- low-density a-InGaZnO4 model with ρ = 5.53 g·cm⁻³, Zn atom (neighbours O at 1.85, 1.96, 1.99 and 2.04 Å; nearest metal In at 3.08 Å; 3.91 Å from the defect) at interstitial H (charge 0; as H on metal; nearest metals Zn at 1.7 Å, Zn at 1.7 Å, Ga at 3.0 Å, Zn at 3.3 Å and In at 3.4 Å): LAK on r2SCAN geometries (remark: a learned potential made the glass; the structure isn't a minimum in HSE06; this form is never the stable one in HSE06) spin-up minus spin-down s-electron count in the atomic PAW sphere 0.003 electrons, l = 1 projected spin population in the atom's PAW augmentation sphere 0.004 electrons, net spin of d character in the atom's projector augmented-wave sphere 0.012 electrons
- unsupported (100) nanosheet comprising 6 cationic layers of m-ZrO2 (P21/c), 28 Å² surface cell, 2 NH3 added to each of the top and bottom faces: one-shot HSE06 on r2SCAN+rVV10 orbitals and geometries (remark: not checked against measurements; the lowest empty level may be a vacuum state; sensitive to the arrangement of H; the k-mesh can miss a band edge) depth of the conduction band minimum below the vacuum level, averaged over both faces 0.56 eV, calculated band gap E_g (counting any surface states) 4.72 eV
- K4P3 (Cmcm), crystal structure from r²SCAN, cell edges a, b, c in order of increasing length: HSE06 hybrid DFT (remark: without dispersion, so weakly bound layers or chains may lie too far apart) ballistic conductance per unit area across the (111) plane 0.161 ×10¹⁵ S/m²
- TiBr4 adsorbed on bare Co(0001), coverage 1.19 per nm², intact: r2SCAN+rVV10 adsorption-induced deformation energy of the surface 0.27 eV, deformation energy of the adsorbate 3.35 eV, interaction energy between the distorted adsorbate and distorted surface -6.95 eV, nonlocal dispersion contribution to the adsorption energy -0.91 eV, zero-point energy change upon adsorption (ΔZPE) -0.01 eV, highest harmonic wavenumber of the adsorbate 312 1/cm
- aqueous species C6H18N4, singlet; ligand, in any protonation state: triethylenetetramine: B3LYP-D4/C-PCM with no outer waters highest harmonic frequency 3566 1/cm
- the aqueous conversion of [Zn(C6H5O7)(OH)(H2O)]²⁻ (distorted trigonal bipyramidal, singlet, ligand bound by 1 alcohol OH and 2 carboxyl O, protonated at coordinated alcohol O) to [Zn(C6H5O7)(OH)]²⁻ (tetrahedral, singlet, ligand bound by 1 alcohol OH and 2 carboxyl O, protonated at coordinated alcohol O), balanced by liquid water; ligand, in any protonation state: citrate: r2SCAN-D4/SMD//B3LYP-D4 with no outer waters (remark: not checked against measurements) standard Gibbs energy change (ΔG°, 25 °C) 0.3 kJ mol⁻¹
- the reaction CHCHCCHCHO* + O* → CCHCCHCHO* + OH* on Ru(0001): rev-vdW-DF2 r(C···H) of the scissile bond in the transition structure 1.49 Å, H–O distance in the transition state, forming bond 1.27 Å, magnitude of the TS imaginary frequency with the slab atoms held fixed 1625 1/cm, net adsorbate charge at the transition state from Bader analysis -1.80 e, E_ZPE(TS) − E_ZPE(IS) -0.10 eV
- gaseous InMe2(dmae)⁺, doublet, cation of: (2-dimethylaminoethoxo)dimethylindium: ωB97X-D3(BJ) In Hirshfeld charge 0.63 e, Hirshfeld charge per methyl ligand -0.09 e, Hirshfeld charge on the 2-dimethylaminoethoxo ligand 0.56 e, Hirshfeld ρ_s(In) 0.01, Hirshfeld spin density on each methyl ligand 0.01, Hirshfeld spin population on the 2-dimethylaminoethoxo ligand 0.97
- single Al atom adsorbed on a suspended 2H-WSe2 monolayer: r2SCAN+rVV10 most stable charge state for E_F at midgap 1 e
- gaseous BEt3, name: triethylborane: CCSD(T)//ωB97X-D3(BJ) IE_v 10.19 eV, adiabatic ionization energy (AIE) 9.23 eV
- gallium(III) nitride, native N interstitial neighboring a substitutional B impurity at the Ga site, charge 0, spin 1/2, about Cs symmetry, nucleus: Ga with 4 N at 1.92 to 1.94 Å, 2.97 Å from the atom with the most spin: DD-PBE0 on HSE06 geometries (remark: the isotropic part lacks core polarization) Fermi contact term for ⁶⁹Ga -35.0 MHz, Ga-69 dipolar hyperfine constant A_dip (A∥ = A_iso + 2A_dip) -0.79 MHz
- 2H-MoS2 (P63/mmc), C on S's site, 2H polytype, at the measured lattice, charge 0, C3v symmetry, local vibrational mode: the highest of 2, 2-fold degenerate: r2SCAN meta-GGA ¹²C→¹³C isotope shift of the harmonic frequency for the defect's C atom -22.5 1/cm
- copper (Fm-3m), pair of substitutional F and S atoms on the Cu sublattice, supercell with 108 lattice sites: PBEsol on rescaled r2SCAN geometries (remark: the same calculation in r2SCAN missed its lab check on indium's pairs in Cu and Ag; the two sharing one site, which wasn't tried, may be lower) E_b of the most stable configuration found (E_b > 0 for attraction) 0.424 eV
- yttrium-doped ZrO2, monoclinic P21/c polymorph, 6.25% cation-site substitution, 1.56% of O sites vacant as compensation, unstressed, disorder represented by a single Zr30Y2O63 quasirandom cell: HSE06 on r2SCAN+rVV10 geometries (remark: not checked against measurements) calculated band gap E_g (counting any defect levels) 5.11 eV
- BLi2Pd3 (P4_332), after r2SCAN structural relaxation: HSE06 + Boltzmann transport with a constant relaxation time (remark: the same calculation in r2SCAN missed its lab check on Hall coefficients for a constant mean free path) weak-field ordinary Hall coefficient at 295 K -19.4 ×10⁻¹⁰ m³/C
- the reaction AlH(acac)* → AlH* + acac* on Al-terminated θ-CuAl2(001), acac: acetylacetonate: harmonic transition-state theory on rev-vdW-DF2 (remark: this method missed its lab check on barriers; the surface itself rearranges) log₁₀ of the forward rate constant k_f (s⁻¹) at 200 °C 4.9, log₁₀ of the forward rate constant k_f (s⁻¹) at 300 °C 6.4, log₁₀ of the forward rate constant k_f (s⁻¹) at 400 °C 7.5, log₁₀(k_−1/s⁻¹), reverse step, per site with θ = 1 for each reacting adsorbate, T = 300 °C 8.2